Calculations on Tl$_3$TbY$_2$Te$_6$ in C2/m with r2SCAN+rVV10 shifted to the HSE06 gap (remark: 4f levels left out) yield a theoretical absorption onset energy minus bandgap of 1.38 eV, a threshold energy for direct absorption of 10 per micrometer of 2.82 eV, a direct absorption coefficient at 589 nm of 0.097 per μm and an ideal solar conversion efficiency of a 0.5 micron thick PV cell without phonon-assisted absorption of 5.4 %. With r2SCAN shifted to the HSE06 gap, we obtain for BeAs2 in C2/c a theoretical absorption onset energy minus bandgap of 0.23 eV, a threshold energy for direct absorption of 10 per micrometer of 2.22 eV, a direct absorption coefficient at 589 nm of 6.7 per μm and an ideal solar conversion efficiency of a 0.5 micron thick PV cell without phonon-assisted absorption of 26.5 %. Calculations on BiCu$_2$AlSe$_4$ in I$\bar{4}$2m with r2SCAN shifted to the HSE06 gap + spin-orbit coupling yield a theoretical absorption onset energy minus bandgap of 0.77 eV, a threshold energy for direct absorption of 10 per micrometer of 1.60 eV, a direct absorption coefficient at 589 nm of 19 per μm and an ideal solar conversion efficiency of a 0.5 micron thick PV cell without phonon-assisted absorption of 7.9 %. Calculations on Ba$_2$ZrTiS$_6$ in R$\bar{3}$m with r2SCAN shifted to the HSE06 gap yield a theoretical absorption onset energy minus bandgap of 0.53 eV, a threshold energy for direct absorption of 10 per micrometer of 1.66 eV, a direct absorption coefficient at 589 nm of 26 per μm and an ideal solar conversion efficiency of a 0.5 micron thick PV cell without phonon-assisted absorption of 15.6 %. With r2SCAN+rVV10 shifted to the HSE06 gap, we obtain for CsLiPbSe$_2$ in C2/m a theoretical absorption onset energy minus bandgap of 0.14 eV, a threshold energy for direct absorption of 10 per micrometer of 3.12 eV, a direct absorption coefficient at 589 nm of 0.00 per μm and an ideal solar conversion efficiency of a 0.5 micron thick PV cell without phonon-assisted absorption of 14.4 %. With r2SCAN shifted to the HSE06 gap, we obtain for Li2ScAsSe4 in P2/m a theoretical absorption onset energy minus bandgap of 0.56 eV, a threshold energy for direct absorption of 10 per micrometer of 2.52 eV, a direct absorption coefficient at 589 nm of 0.00 per μm and an ideal solar conversion efficiency of a 0.5 micron thick PV cell without phonon-assisted absorption of 12.9 %. Calculations on FeIF$_3$ in P2$_1$/c with r2SCAN+U shifted to the HSE06 gap yield a theoretical absorption onset energy minus bandgap of 0.21 eV, a threshold energy for direct absorption of 10 per micrometer of 3.01 eV, a direct absorption coefficient at 589 nm of 0.031 per μm and an ideal solar conversion efficiency of a 0.5 micron thick PV cell without phonon-assisted absorption of 14.4 %. Calculations on FrGeAt$_3$ in R3m with r2SCAN+rVV10 shifted to the HSE06 gap yield a theoretical absorption onset energy minus bandgap of 0.02 eV, a threshold energy for direct absorption of 10 per micrometer of 1.70 eV, a direct absorption coefficient at 589 nm of 24 per μm and an ideal solar conversion efficiency of a 0.5 micron thick PV cell without phonon-assisted absorption of 27.4 %. Calculations on C$_{13}$H$_9$BrN$_2$ in P$\bar{1}$ with r2SCAN+rVV10 shifted to the HSE06 gap yield a theoretical absorption onset energy minus bandgap of 0.00 eV, a threshold energy for direct absorption of 10 per micrometer of 2.38 eV, a direct absorption coefficient at 589 nm of 0.00 per μm and an ideal solar conversion efficiency of a 0.5 micron thick PV cell without phonon-assisted absorption of 16.2 %. Calculations on RbZnInAs2 in C2/m with r2SCAN+rVV10 shifted to the HSE06 gap yield a theoretical absorption onset energy minus bandgap of 0.14 eV, a threshold energy for direct absorption of 10 per micrometer of 2.34 eV, a direct absorption coefficient at 589 nm of 8.0 per μm and an ideal solar conversion efficiency of a 0.5 micron thick PV cell without phonon-assisted absorption of 28.8 %. With r2SCAN shifted to the HSE06 gap, we obtain for LiLaTh2N4 in Cmcm a theoretical absorption onset energy minus bandgap of 0.63 eV, a threshold energy for direct absorption of 10 per micrometer of 3.31 eV, a direct absorption coefficient at 589 nm of 0.049 per μm and an ideal solar conversion efficiency of a 0.5 micron thick PV cell without phonon-assisted absorption of 12.1 %. With r2SCAN+rVV10 shifted to the HSE06 gap, we obtain for UDy₂Rb₂S₆ in C2/m (remark: 4f levels left out) a theoretical absorption onset energy minus bandgap of 0.04 eV, a threshold energy for direct absorption of 10 per micrometer of 4.51 eV, a direct absorption coefficient at 589 nm of 0.00 per μm and an ideal solar conversion efficiency of a 0.5 micron thick PV cell without phonon-assisted absorption of 3.7 %.